Calculated properties

[Stillinger-Weber (force field)] rhombohedral Cd7S6Se (space group R3m), ε_biax = -1.5% in the (0001) plane, all other strains zero: energy relative to the unstrained cell = 5.424 meV/atom, mean in-plane stress, positive in tension = -2.358 GPa
[SevenNet-0 (machine-learned potential)] trigonal Sn3Se2Te (space group P-3m1), under biaxial strain of -0.75% in the (0001) plane: energy relative to the unstrained cell = 0.423 meV/atom, mean in-plane stress, positive in tension = -0.318 GPa
[DFT (PBEsol)] trigonal ordered Ge0.75Si0.25 (space group P3m1), under biaxial strain of +1.5% in the (0001) plane: energy relative to the unstrained cell = 5.306 meV/atom, mean in-plane stress, positive in tension = 2.491 GPa
[DFT (PBEsol)] cubic KLaNbRuO6 (space group F-43m), +3% strain along [111], no Poisson relaxation: energy relative to the unstrained cell = 4.706 meV/atom, uniaxial stress, positive in tension = 5.025 GPa
[PET-OMat-S (machine-learned potential)] tetragonal ordered Cd0.6Hg0.4Se (space group I-4m2), under biaxial strain of -3.6% in the (110) plane: energy relative to the unstrained cell = 10.56 meV/atom, mean in-plane stress, positive in tension = -1.571 GPa
[GFN1-xTB (tight binding)] monoclinic InGa3Al2P6 (space group Pm), ε_[010] = +1.5%, uniaxial: energy relative to the unstrained cell = 1.496 meV/atom, uniaxial stress, positive in tension = 1.413 GPa
[DFT (PBEsol)] rhombohedral HgZn2O3 (space group R3), under biaxial strain of +1.2% in the (0001) plane: energy relative to the unstrained cell = 1.446 meV/atom, mean in-plane stress, positive in tension = 1.600 GPa
[MACE-MPA-0 (machine-learned potential)] rhombohedral ordered Zr0.4Ti0.6N (space group R-3m), under biaxial strain of +1.5% in the (0001) plane: energy relative to the unstrained cell = 6.049 meV/atom, mean in-plane stress, positive in tension = 6.027 GPa
[PET-MAD-S 1.6+D3(BJ) (machine-learned potential)] BiSbSe3, ultrathin sheet, biaxially strained in plane by +1.2%: energy relative to the unstrained cell = 1.909 meV/atom, mean in-plane stress, positive in tension = 0.863 N/m
[DFT (PBE)] WMoS2Te2, ultrathin sheet, biaxially strained in plane by +4%: energy relative to the unstrained cell = 40.42 meV/atom, mean in-plane stress, positive in tension = 4.564 N/m
[DFT (PBEsol)] chalcopyrite BeSnAs2 (space group I-42d), +1% uniaxial strain along [110], other dimensions held: energy relative to the unstrained cell = 0.898 meV/atom, uniaxial stress, positive in tension = 1.302 GPa
[DFT (PBE)] rhombohedral Tl6TeO6 (space group R-3), +2.25% strain along [1-100], no Poisson relaxation: energy relative to the unstrained cell = 0.462 meV/atom, uniaxial stress, positive in tension = 0.500 GPa
[MEAM (force field)] orthorhombic Fe3Co (space group Cmmm), ε_[001] = -1.5%, uniaxial: energy relative to the unstrained cell = 1.794 meV/atom, uniaxial stress, positive in tension = -3.264 GPa
[PET-MAD-S 1.6 (machine-learned potential)] tetragonal ZrNbO4 (space group P-4m2), under biaxial strain of +1.5% in the (001) plane: energy relative to the unstrained cell = 8.664 meV/atom, mean in-plane stress, positive in tension = 8.453 GPa
[DFT (PBEsol)] theta-aluminum oxide, ε_biax = -4.5% in the (001) plane, all other strains zero: energy relative to the unstrained cell = 54.23 meV/atom, mean in-plane stress, positive in tension = -21.27 GPa, hole mass (harmonic mean over directions) = 4.174 m_e
[r2SCANh] α-gallium phosphate, applied [1-100]–[0001] shear of +1.5% (remark: doubtful: it includes the strain energy of another functional's geometry): energy relative to the unstrained cell = 0.405 meV/atom
[PET-OMAD-S+D3(BJ) (machine-learned potential)] tetragonal Ba2ZrPbO6 (space group P4/mmm), +3% strain along [001], no Poisson relaxation: energy relative to the unstrained cell = 10.23 meV/atom, uniaxial stress, positive in tension = 6.936 GPa
[PBE+D3(BJ)] γ-indium monoselenide (space group R3m), ε_[11-20] = +2.25%, uniaxial: energy relative to the unstrained cell = 2.327 meV/atom, uniaxial stress, positive in tension = 1.115 GPa
[GFN1-xTB (tight binding)] Ga5AlN6 (space group R3), +1.6% uniaxial strain along [0001], other dimensions held: energy relative to the unstrained cell = 1.990 meV/atom, uniaxial stress, positive in tension = 3.043 GPa
[PBE+D3(BJ)] trigonal ordered In0.25Ga0.75Te (space group P3m1), ε_[1-100] = +2%, uniaxial: energy relative to the unstrained cell = 2.133 meV/atom, uniaxial stress, positive in tension = 1.141 GPa
[rigid-ion Morse (force field)] nickel(II) oxide, ultrathin sheet, biaxially strained in plane by +2%: energy relative to the unstrained cell = 15.78 meV/atom, mean in-plane stress, positive in tension = 2.958 N/m
[DFT (PBE)] ordered MoS1.5Se0.5, ultrathin sheet, uniaxially strained by -0.75% along a shortest lattice vector: energy relative to the unstrained cell = 0.681 meV/atom, uniaxial stress, positive in tension = -0.921 N/m
[PBE+D4] hexagonal indium monotelluride (space group P-6m2), ε_biax = +1.5% in the (0001) plane, all other strains zero: energy relative to the unstrained cell = 3.472 meV/atom, mean in-plane stress, positive in tension = 0.922 GPa
[GFN1-xTB (tight binding)] tetragonal ordered Ga0.5Al0.5P (space group P-4m2), ε_[001] = -0.75%, uniaxial: energy relative to the unstrained cell = 0.269 meV/atom, uniaxial stress, positive in tension = -0.517 GPa